DFT results

[TASK] WReSe2S2, two-dimensional (2D) nanosheet: density of states within about 0.4 eV of the Fermi energy = 0.385 states/eV per atom
[r2SCAN] Sn3Ge5 [Pmm2], neutral Ge vacancy (site 3 of 3), 32-atom cell: density of states within about 0.4 eV of the Fermi energy = 0.200 states/eV per atom
[r2SCAN] Zr3Pt2PdZn3 [P31m], Al substituting for Zn, 1 in 9: density of states within about 0.4 eV of the Fermi energy = 0.581 states/eV per atom
[HSE06] ScIrCoGa [F-43m, cubic]: density of states within about 0.4 eV of the Fermi energy = 0.161 states/eV per atom
[GFN1-xTB (tight binding)] NbW3S6Se2 [Imm2, orthorhombic], Sb replacing Se, 1 in 4: density of states within about 0.4 eV of the Fermi energy = 0.537 states/eV per atom
[HSE06] LaFeAl4 [Pmma, orthorhombic], Cd replacing Al (next to 6 Al, 2 Fe and 4 La), 1 in 16: density of states within about 0.4 eV of the Fermi energy = 0.419 states/eV per atom
[MS0] TiMnCu4In2 [P4/mmm, tetragonal]: density of states within about 0.4 eV of the Fermi energy = 0.385 states/eV per atom, spin polarisation near the Fermi level = 10.41 %, largest local magnetic moment (spin contribution) = 3.977 μ_B
[PBEsol] Ti3Cu2O [P4_132, cubic], neutral missing Ti atom, 24-atom cell: density of states within about 0.4 eV of the Fermi energy = 0.905 states/eV per atom
[r2SCAN] Ta2RuCoSi2 [R-3m, rhombohedral], neutral missing Si atom, 24-atom cell: density of states within about 0.4 eV of the Fermi energy = 0.591 states/eV per atom
[HSE06] Sc4Ir2In [R-3m], Pd substituting for Ir, 1 in 8: density of states within about 0.4 eV of the Fermi energy = 0.418 states/eV per atom
[HSE06] Pd2P [P31m, trigonal], Cu replacing Pd (11-fold site), 1 in 18: density of states within about 0.4 eV of the Fermi energy = 0.375 states/eV per atom
[PBEsol] L10 AuCu [P4/mmm], Sb substituting for Cu, 1 in 16: density of states within about 0.4 eV of the Fermi energy = 0.303 states/eV per atom
[rMS-RPBEl] La4GeTe3 [Cmmm], Al substituting for Ge, 1 in 4: density of states within about 0.4 eV of the Fermi energy = 0.470 states/eV per atom
[LDA] Y2InP [R-3m]: density of states within about 0.4 eV of the Fermi energy = 0.526 states/eV per atom
[HSE12] Cu3Si [Pmmn, orthorhombic], Fe replacing Cu (site 1 of 2), 1 in 24: density of states within about 0.4 eV of the Fermi energy = 0.202 states/eV per atom, spin polarisation near the Fermi level = -0.40 %, net spin magnetisation per cell = 2.808 μ_B, largest local magnetic moment (spin contribution) = 2.921 μ_B
[r2SCAN] Ti5Ga3 [C2/c, monoclinic], neutral missing Ga atom (next to 2 Ga and 8 Ti), 32-atom cell: density of states within about 0.4 eV of the Fermi energy = 0.695 states/eV per atom, spin polarisation near the Fermi level = 0.31 %, net spin magnetisation per cell = 16.78 μ_B, largest local magnetic moment (spin contribution) = 1.019 μ_B